DFT results

Q: What does r2SCAN+rVV10 give for Ag2HgSiSe3S (Cm)?
A: The magnetic moment per atom is 0.0 Bohr magnetons per atom.

Q: What does DFT-HSE06 give for MgHg2Se3 (Imm2)?
A: The formation energy from the elements is -0.7 eV/atom.

Q: What does DFT-HSE06 give for CaCd3O4 (Cmmm)?
A: The computed smallest direct gap is 1.59 eV.

Task: estimate the the RPA on formation and cohesion (on r2SCAN's orbitals) result for IrS4 (P21/m).
Answer: compound formation energy from RPA total energies -0.22 eV/atom and RPA atomization energy per atom 3.86 eV/atom